[HSE06 hybrid DFT] diamond cubic Si (space group No. 227), C–S defect pair (C_{i}–S_{Si}), spin magnetic moments of 1 and 0 μB in charge states +1 and 0, respectively (remark: the same atoms are lower as another defect; from an extrapolated curve; such barriers missed their lab check, and real ones can be far lower): height of the crossing point above the initial-state minimum in the configuration coordinate diagram, hole capture at q = 0 = 0.01 eV
[DD-r²SCAN] monoclinic Ga2O3, Li on the Ga site, gallium site having 4 oxygen neighbours, mean distance 1.84 Å, excess of spin-up over spin-down worth 2 μB at charge 0 and 1 μB at charge -1 (remark: the host also self-traps holes; from an extrapolated curve; such barriers missed their lab check, and real ones can be far lower): height of the crossing point above the initial-state minimum in the configuration coordinate diagram, hole capture at q = -1 = 0.18 eV
[DD-r²SCAN] hexagonal GaN, H–vacancy defect pair (H_{i}–V_{Ga}), spin magnetic moments of 1 and 0 μB in charge states -1 and -2, respectively (remark: such barriers missed their lab check, and real ones can be far lower): classical barrier for electron capture at charge state -1 (configuration-coordinate diagram) = 0.33 eV, electron capture barrier from Marcus theory (initial charge state -1) = 0.40 eV, Marcus barrier height for hole trapping at the defect with charge -2 = 0.75 eV
[HSE06 hybrid DFT] InGaZnO4 (space group No. 10), Se on the O site, cation-ordered structure, O site coordinated by 1 Ga + 3 In, average distance 2.15 Å, total magnetic moment 0 μB for q = +6 and 1 μB for q = +5, metastable configuration for q = +6 (remark: it has rearranged away from the named sites; the same atoms are lower as another defect; a lower electronic state was found; one charge is never the lowest (negative U); an unsure charge correction; one vibration describes it poorly; from an extrapolated curve; such barriers missed their lab check, and real ones can be far lower): classical barrier for electron capture at charge state +6 (configuration-coordinate diagram) = 0.02 eV, electron capture barrier from Marcus theory (initial charge state +6) = 0.02 eV, Marcus barrier height for hole trapping at the defect with charge +5 = 0.21 eV
[r2SCAN meta-GGA] monoclinic HfO2, interstitial Mo, total spin moment of 1 μB in the +3 charge state and 2 μB in the +2 charge state, with a metastable structure in the +3 charge state (remark: the host also self-traps holes; such barriers missed their lab check, and real ones can be far lower): height of the crossing point above the initial-state minimum in the configuration coordinate diagram, hole capture at q = +2 = 0.29 eV, Marcus barrier height for hole trapping at the defect with charge +2 = 0.27 eV
[HSE06 hybrid DFT] 4H-SiC, W on the Si site, Si_k site, net magnetic moment 1 μB when the charge is +1 and 2 μB when it is 0 (remark: from an extrapolated curve; such barriers missed their lab check, and real ones can be far lower): height of the crossing point above the initial-state minimum in the configuration coordinate diagram, hole capture at q = 0 = 1.33 eV
[HISS] quartz (SiO2) (space group No. 154), Nb on the Si site, spin magnetic moments of 2 and 1 μB in charge states -1 and -2, respectively (remark: one vibration describes it poorly; such barriers missed their lab check, and real ones can be far lower): classical barrier for electron capture at charge state -1 (configuration-coordinate diagram) = 2.45 eV
[DD-r²SCAN] β-Si3N4 (space group P63/m), interstitial Ti, net spin 3 μB at charge +1 and 2 μB at charge 0 (remark: one charge is never the lowest (negative U); the carrier changes its orbital on the way; from an extrapolated curve; such barriers missed their lab check, and real ones can be far lower): classical barrier for electron capture at charge state +1 (configuration-coordinate diagram) = 0.10 eV
[HSE06 hybrid DFT] alpha-Al2O3 (space group R-3c), S on O's site, net spin 0 μB at charge +4 and 1 μB at charge +3 (remark: it has rearranged away from the named sites; one charge is never the lowest (negative U); an unsure charge correction; the carrier changes its orbital on the way; from an extrapolated curve; such barriers missed their lab check, and real ones can be far lower): classical barrier for electron capture at charge state +4 (configuration-coordinate diagram) = 0.68 eV
[HISS] HfZrO4 (space group Pc), Cu on Hf's site, net spin 3 μB at charge +2 and 4 μB at charge +1, in a metastable form at charge +2 (remark: the same atoms are lower as another defect; may be a broken-symmetry spin state; one charge is never the lowest (negative U); the spin is unsure; the carrier changes its orbital on the way; the host also self-traps holes; from an extrapolated curve; such barriers missed their lab check, and real ones can be far lower): height of the crossing point above the initial-state minimum in the configuration coordinate diagram, hole capture at q = +1 = 0.04 eV
[DD-r²SCAN] baddeleyite (ZrO2), Co on the Zr site, spin magnetic moments of 4 and 5 μB in charge states +1 and 0, respectively (remark: the same atoms are lower as another defect; the spin is unsure; the host also self-traps holes; from an extrapolated curve; such barriers missed their lab check, and real ones can be far lower): height of the crossing point above the initial-state minimum in the configuration coordinate diagram, hole capture at q = 0 = 0.00 eV, Marcus barrier height for hole trapping at the defect with charge 0 = 0.01 eV